CoFe$_{5}$Mn$_{2}$ in R3m, rhombohedral | PET-OMat-S (machine-learned potential) | lowest zone-center optical phonon frequency (negative if imaginary) 58.01 cm⁻¹
1T-TiSe2 in P-3m1 | vdW-DF3-opt1 (remark: doubtful: the average over energy may be far from the value at the Fermi level itself, and can even change the other way) | density of states within about 0.4 eV of the Fermi energy 0.362 states/eV per atom
In$_{2}$O$_{8}$SnTe in Cmmm, orthorhombic, (0 1 0) surface, 3.5 Å film | DFT (r2SCAN) | surface energy σ 0.86 J/m2
Ag$_{3}$PS$_{4}$ (silver thiophosphate) in Pmn2$_{1}$, orthorhombic, tellurium on the sulfur site (site 2 of 3), 1 in 16 | DFT (r2SCAN) | a 7.685 Å | lattice parameter b 6.909 Å | lattice parameter c 6.572 Å | ⟨d$_{NN}$⟩ at the dopant site 2.449 Å | change in average atomic volume 1.747 %